Simulation summary

DFT-HSE06 run on AuScO2 [R-3m, rhombohedral] finished: Hill-averaged shear modulus GH = 48.25 GPa, Hill Young's modulus EH = 130.6 GPa, max. Γ phonon freq. (computed cell) = 677.9 cm^-1, Voigt-Reuss-Hill Poisson ratio ν_VRH = 0.353, polycrystalline P-wave velocity = 5.079 km/s, transverse sound velocity vt of the polycrystalline aggregate = 2.422 km/s
DFT (LDA) run on InAsO4 [I4_1/a, tetragonal], lattice parameters set to BiAsO4 values finished: computed Eg = 0.44 eV
DFT-PBEsol run on HfLiZn [P-6m2, hexagonal] finished: mass density = 8.525 g/cm^3, avg. NN distance rNN = 2.660 Å, cell parameter a = 4.517 Å, c = 2.764 Å, mean distance d_avg of the 3 nearest atoms from the Li site = 2.608 Å
DFT-PBEsol run on Ca2MgAl6C6 [P-31m] finished: formation energy per atom = -0.19 eV atom⁻¹
AM05 run on MgGeN2 [R3m, rhombohedral] finished: cell volume per atom = 12.3 Å³/atom
PET-MAD-S 1.6 (machine-learned potential) run on ordered In0.5Al0.5P0.125As0.875 [R3m, rhombohedral] (remark: without LO-TO splitting) finished: highest phonon wavenumber at q = 0 (without LO–TO splitting) = 428 cm^-1
DFT-r2SCAN run on LaPd2B2C [I4/mmm] finished: formation energy per atom = -0.60 eV atom⁻¹
r2SCAN+rVV10 run on V2Mn3Al [Cmmm] (remark: doubtful) finished: density of electronic states g(E) within roughly 0.2 eV on either side of the Fermi level = 0.337 states/eV per atom, electron spin polarization in an energy window around EF = 57.83 %, maximum spin magnetic moment on a single atom = 3.136 μ_B
HISS run on RbAuH2I4 [I222, orthorhombic], lattice parameters set to RbAgH2I4 values (remark: without LO-TO splitting) finished: highest phonon wavenumber at q = 0 (without LO–TO splitting) = 680 cm^-1
DFT-r2SCAN run on Ti3SSe5 [P3m1], at 2 GPa finished: density of electronic states g(E) within roughly 0.2 eV on either side of the Fermi level = 0.237 states/eV per atom
DFT-HSE06 run on BaSrScAsO6 [F-43m, cubic] finished: cell volume per atom = 12.3 Å³/atom
DFT-r2SCAN run on Fe5Si [Cmmm, orthorhombic] finished: magnetic moment = 2.10 μB/atom
PET-MAD-S 1.6 (machine-learned potential) run on Zn3S2Te [P3m1, trigonal] (remark: without LO-TO splitting) finished: highest phonon wavenumber at q = 0 (without LO–TO splitting) = 332 cm^-1
DFT-PBEsol run on Zr2AlN [R-3m, rhombohedral], lattice parameters set to Ti2AlN values finished: avg. NN distance rNN = 2.286 Å, mean distance d_avg of the 3 nearest atoms from the Zr site = 2.135 Å
HISS run on CaIn2SnO6 [R3, rhombohedral] finished: frequency of the lowest Γ-point optical mode (negative values denote imaginary frequencies) = 141.4 cm^-1
rev-vdW-DF2 run on CdPbSSe [P-6m2] (remark: without LO-TO splitting) finished: highest phonon wavenumber at q = 0 (without LO–TO splitting) = 223 cm^-1